Calculated properties

Compound	Symmetry	Functional	Result
LaNi2SbO6	P-1	r²SCAN+U+rVV10	G-modulus 70 GPa; E 178 GPa
ordered CuAlSe1.5S0.5	C2	HSE06	calculated bandgap energy 2.52 eV